DFT results

When interstitial Fe next to interstitial H in diamond cubic Si (Fd-3m) (net spin 2 μB at charge +1 and 3 μB at charge 0, in a metastable form at charge +1) is calculated with r2SCAN + one-dimensional multiphonon theory with HSE06 coupling (remark: the spin is unsure; such values missed their lab check badly, and real capture can be far faster), the direct nonradiative multiphonon hole capture cross section at T = 300 K, initial charge state 0 is 6.6e-15 cm².